Simulation summary

Pt2TlSn (Pmmn)
functional: r2SCAN
DOS at E_F with SOC: 0.37 per eV per atom

WPd6Cu (P4/mmm)
functional: r2SCAN
DOS at E_F with SOC: 0.42 per eV per atom

Ba2CaInTe5 (Cmc21)
functional: r²SCAN+rVV10
DOS at E_F with SOC: 0.43 per eV per atom

MgPdAu (P63/mmc)
functional: r2SCAN
DOS at E_F with SOC: 0.29 per eV per atom

Ca2AuSn (Fm-3m)
functional: r2SCAN
DOS at E_F with SOC: 0.49 per eV per atom

Hf2ReRh (Fm-3m)
functional: r2SCAN
DOS at E_F with SOC: 0.20 per eV per atom

ScPtSi3 (Cmmm)
functional: r2SCAN
DOS at E_F with SOC: 0.24 per eV per atom
E_coh (SOC): 5.29 eV atom⁻¹

HfZr5Ru6 (Immm)
functional: r2SCAN
DOS at E_F with SOC: 0.22 per eV per atom
E_coh (SOC): 6.63 eV atom⁻¹